* In3BP3As (P3m1): MACE-MPA-0 (machine-learned potential) (remark: without LO-TO splitting) highest Γ-point phonon frequency 583 cm⁻¹
* Cd2 Pb2 Se5 Zn1 (Cm, #8): r2SCAN E_f -0.63 eV per atom